With DFT-PBE, we obtain for trigonal Ba₇Cu₄S₄ (P3̄m1) a ρ of 4.59 g/cm³, an energy above the convex hull of competing phases of 23 meV atom⁻¹, a cohesive energy (E_coh) of 3.78 eV atom⁻¹ and a D(E_F) of 0.36 per eV per atom.

Calculations on cubic Cs₂PtF₆ (Fm3̄m) with DD-r²SCANH with spin-orbit coupling yield a DD-r²SCANH direct–fundamental gap difference E_g,dir − E_g of 0.03 eV.

Calculations on the 1:1:1 Cl/F/H-terminated diamond (111) surface (ε = +1.5%) with our DFT code (LDA) yield a surface grafting energy of 0.732 eV per site, a surface ionization potential of 6.27 eV and a vacuum level relative to the conduction band minimum of 2.25 eV.

Calculations on GaSb:Zn (N_Zn = 10^20.4 cm⁻³, T_growth = 700 °C, anion share = 0.8) with VASP (PBEsol with hybrid band edges) (remark: in holes, at the solubility limit) yield a log₁₀ of the upper limit on doping in cm⁻³ of 20.43.